non-crystalline InGaZnO₄ formed by cooling at 3 kelvin per picosecond, O atom (bonded to 1 In and 3 Ga at 1.91 to 2.30 Å), defect-free, melt-quenched sample 7 | LAK on r²SCAN geometries (remark: such values missed their lab check; a learned potential made the glass) | NQCC C_Q for ¹⁷O: 2.61 MHz